Computed values

Task: estimate the PET-OMat-S (machine-learned potential) result for CoNi3Si4 (R3).
Answer: E_form -0.45 eV atom⁻¹

Task: estimate the SevenNet-l3i5 (machine-learned potential) result for SrCl2 (I41/amd).
Answer: E_form -2.50 eV atom⁻¹
Experiment gives SrCl2 (Fm-3m) a formation enthalpy of -828.4 kJ/mol (298 K).